| Formula | Case | Method | Remark | Result |
|---|---|---|---|---|
| OH-terminated α-cristobalite SiO$_{2}$(101), 4.9 single SiOH/nm² | reaction O-Zr(NEtMe)3* + NH3 → O-Zr(NH2)(NEtMe)2* + HNEtMe (co-reactant's ligand exchange; following O-H* + Zr(NEtMe)4 → O-Zr(NEtMe)3* + HNEtMe; the grafted Zr is bonded to one O and one OH of the surface), A = 1.63 nm² per surface cell | rev-vdW-DF2//r²SCAN+rVV10 | not checked against measurements | adsorption energy before reaction (negative if bound) -0.75 eV; reaction energy (from the separated reactants to the separated products) 0.52 eV; reaction energy (from the separated reactants to the separated products, at the best site found) -0.06 eV; reaction energy (from the separated reactants to the adsorbed products, before desorption) -0.25 eV; desorption energy of the gaseous product 0.77 eV |
| clean silicon (100) surface with buckled Si-Si dimers and p(2×2) periodicity | etch step CHF3(g) → CHF2 (on 1 Si) + F (on 1 Si) (CHF3 breaking its C-F bond), surface area of 1.18 nm² per cell | r²SCAN+rVV10 | not checked against measurements | adsorption energy before reaction (negative if bound) -0.26 eV; reaction energy (from the separated reactants to the product) -2.68 eV |